Calculated properties

optB88-vdW predicts that a neutral Ga-on-P antisite in GaP (space group R-3m) (under +0.75% of biaxial strain in the (0001) plane, 28-atom cell, Ga-rich) (remark: doubtful: it includes the strain energy of another functional's geometry) has a defect formation energy of 1.2 eV.